When [Sn(C2O4)(OH)2]2− in water (distorted seesaw, singlet, ligand bound by 2 carboxyl O; ligand, in any protonation state: oxalate) is calculated with B3LYP-D4/C-PCM with no outer waters, the shortest bond length from Sn to the ligand's carboxyl O is 2.284 Å, the longest bond length from Sn to the ligand's carboxyl O is 2.680 Å, the shortest bond length from Sn to hydroxide is 2.109 Å and the longest bond length from Sn to hydroxide is 2.153 Å.